triclinic HfZrSSe2Te (P1, #1) by LDA (remark: doubtful: it includes the strain energy of another functional's geometry) => energy of mixing from Zr2SSe2Te and Hf2SSe2Te in the Pm structure 0.095 meV/atom